{"compound": "orthorhombic Ga2GeO5", "space_group": "Cmcm", "method": "r2SCAN", "electron effective mass for density of states calculations [m_e]": 0.28, "N_c at 300 K [per cm³]": 3.7e+18, "energy of the next conduction band above the lowest one [eV]": 2.14, "hole effective mass m_h* [m_e]": 1.6, "m_h* (DOS) [m_e]": 4.2, "effective valence band density of states (300 K) [per cm³]": 2.2e+20}
{"compound": "Ca3MoO6", "space_group": "C2/m", "method": "r2SCAN", "electron effective mass for density of states calculations [m_e]": 1.7, "N_c at 300 K [per cm³]": 5.8e+19, "energy of the next conduction band above the lowest one [eV]": 0.26, "hole effective mass m_h* [m_e]": 6.9, "m_h* (DOS) [m_e]": 17, "effective valence band density of states (300 K) [per cm³]": 1.7e+21}